Simulation summary

SnGeSSe3 (P3m1) was studied in rVV10, where its B0 equals 36 GPa.
Within MACE-MPA-0+D3(BJ) (machine-learned potential), Ba3GeSe5 (I4/mcm) is found to have a B0 of 34 GPa.
Within DFT-PBEsol, LiPtIn2 (Fm-3m) is found to have a B0 of 99 GPa.
Ni4SiAs3 (P-6m2) was studied in DFT-PBEsol, where its B0 equals 163 GPa.